{"compound": "YAg2In", "space_group": "Fm-3m", "method": "DFT (PBEsol)", "computed E_gap [eV]": 0.0}
{"compound": "MoCo3", "space_group": "Pm-3m", "method": "WC", "computed E_gap [eV]": 0.0}